{"formula": "TaWN2(11-20) slab", "sg": "P3m1", "case": "9.1 Å film", "xc": "DFT-LDA", "remark": "doubtful: it includes the strain energy of another functional's geometry", "surface energy σ [J m⁻²]": 1.73}
{"formula": "ZrTiN2", "sg": "P-6m2", "case": "(11-20) surface, 9.2 Å film", "xc": "PET-OMat-S (machine-learned potential)", "surface energy σ [J m⁻²]": 2.06}
{"formula": "MnP-type platinum monosilicide(100) slab", "case": "8.4 Å film", "xc": "PET-OMat-S (machine-learned potential)", "surface energy σ [J m⁻²]": 1.33}
{"formula": "rock-salt ZnO", "sg": "Fm-3m", "case": "(110) surface, 10.7 Å film", "xc": "PBE+D3", "remark": "doubtful: it includes the strain energy of another functional's geometry", "surface energy σ [J m⁻²]": 1.81}
{"formula": "Sn4PbS3Te2(11-20) slab", "sg": "R3m", "case": "6.5 Å film", "xc": "GGA-PBE", "surface energy σ [J m⁻²]": 0.30}
{"formula": "rhombohedral Bi", "sg": "R-3m", "case": "(10-11) surface, 15.1 Å film", "expt.": "Bi (phase not stated): mean surface energy 0.55 J/m² (523 K)", "xc": "PET-OMAD-S (machine-learned potential)", "surface energy σ [J m⁻²]": 0.33}
{"formula": "PdNi", "sg": "R-3m", "case": "(11-20) surface, 9.3 Å film", "xc": "GGA-PBEsol", "surface energy σ [J m⁻²]": 2.05}
{"formula": "β-elemental tin(110) slab", "case": "10.3 Å film", "expt.": "Sn (I41/amd): mean surface energy 0.68 J/m² (solid at melting point)", "xc": "GGA-PBEsol", "surface energy σ [J m⁻²]": 0.65}
{"formula": "rutile-type silicon dioxide(100) slab", "case": "8.4 Å film", "expt.": "SiO2 (phase not stated): mean surface energy 0.307 J/m² (silica)", "xc": "LAK", "remark": "doubtful: it includes the strain energy of another functional's geometry", "surface energy σ [J m⁻²]": 1.27}
{"formula": "TiMoSi2", "sg": "P-6m2", "case": "(010) surface, 5.8 Å film", "xc": "GGA-PBEsol", "surface energy σ [J m⁻²]": 2.24}
{"formula": "fluorite-type PtIn2(111) slab", "case": "18.7 Å film", "xc": "SevenNet-0 (machine-learned potential)", "surface energy σ [J m⁻²]": 0.52}
{"formula": "ordered In0.5Ga0.5As0.5Sb0.5(11-20) slab", "sg": "R3m", "case": "4.4 Å film", "xc": "PBEsol+D3", "remark": "doubtful: it includes the strain energy of another functional's geometry", "surface energy σ [J m⁻²]": 0.51}
{"formula": "B1 zirconium mononitride(001) slab", "case": "4.6 Å film", "xc": "r²SCAN", "surface energy σ [J m⁻²]": 1.59}
{"formula": "wolframite-type nickel(II) tungstate(001) slab", "case": "9.9 Å film", "xc": "PBE+U", "remark": "doubtful: it includes the strain energy of another functional's geometry", "surface energy σ [J m⁻²]": 1.16}
{"formula": "AlB2P2As(11-20) slab", "sg": "P3m1", "case": "5.2 Å film", "xc": "r2SCAN+D3(BJ)", "remark": "doubtful: it includes the strain energy of another functional's geometry", "surface energy σ [J m⁻²]": 1.32}
{"formula": "Na2ZnSnO4(010) slab", "sg": "C2/m", "case": "6.3 Å film", "xc": "GGA-PBEsol", "surface energy σ [J m⁻²]": 1.24}